With r2SCAN + harmonic transition-state theory, we obtain for regular O atom near the a-Al2O3/a-In3GaZn2O8 interface (2.0 Å into the amorphous Al2O3 from interface 1, total charge +1, reaction: O-H → H on another O, sought towards the channel's middle) (remark: one path at one site in one model; only H's modes are counted; no tunnelling; not checked against measurements) a kinetic isotope effect on the forward rate, hydrogen over deuterium (at 125 °C) of 2.3 and a kinetic isotope effect on the forward rate, hydrogen over deuterium (at 400 °C) of 1.8.
With r2SCAN + harmonic transition-state theory, we obtain for a Si dangling bond (backed by three Si) near the interface of Al2O3 on Si(001) (0.9 Å into the Si from interface 1, the upper (001) face of Si against Al2O3, total charge -1, reaction: Si-H + H in a bond of the channel → bare Si + H2) (remark: one path at one site in one model; the bonds that change differ from those named; only H's modes are counted; no tunnelling; the same calculation in HSE06 missed its lab check) a kinetic isotope effect on the forward rate, hydrogen over deuterium (at 125 °C) of 3.0 and a kinetic isotope effect on the forward rate, hydrogen over deuterium (at 400 °C) of 2.0.
With r2SCAN + harmonic transition-state theory, we obtain for missing O atom near the interface of amorphous HfO2 with amorphous SiO2, atomistic model 2 (1.2 Å into the amorphous SiO2 from interface 1, total charge 0, reaction: Si-Si + H2O → Si-OH + H-Si) (remark: one path at one site in one model; only H's modes are counted; no tunnelling; not checked against measurements) a kinetic isotope effect on the forward rate, hydrogen over deuterium (at 125 °C) of 4.2, a kinetic isotope effect on the forward rate, hydrogen over deuterium (at 400 °C) of 2.5, a kinetic isotope effect on the reverse rate, hydrogen over deuterium (at 125 °C) of 2.2 and a kinetic isotope effect on the reverse rate, hydrogen over deuterium (at 400 °C) of 1.7.
Calculations on a threefold-coordinated As with a dangling bond (bonded to one Al, one Ga and one In) near the interface of Al2O3 on As-terminated (001) In0.5Ga0.5As (1.1 Å into the In0.5Ga0.5As from interface 1, the upper As-terminated (001) face of In0.5Ga0.5As against Al2O3, total charge 0, reaction: among the atoms of As• + NH3, a step that breaks As-As and N-H and forms As-H and As-N) with r2SCAN + harmonic transition-state theory (remark: one path at one site in one model; a more direct path may be much lower; only H's modes are counted, with one too many at the saddle; no tunnelling; not checked against measurements) yield a kinetic isotope effect on the forward rate, hydrogen over deuterium (at 125 °C) of 2.7, a kinetic isotope effect on the forward rate, hydrogen over deuterium (at 400 °C) of 1.6, a kinetic isotope effect on the reverse rate, hydrogen over deuterium (at 125 °C) of 1.2 and a kinetic isotope effect on the reverse rate, hydrogen over deuterium (at 400 °C) of 1.1.